Computed values

Mg4CaSrO6 [C2, monoclinic] was studied in SCAN (remark: doubtful: it includes the strain energy of another functional's geometry), where its energy of mixing from SrCa5O6 and SrMg5O6 in the C2/m structure equals 45.02 meV/atom.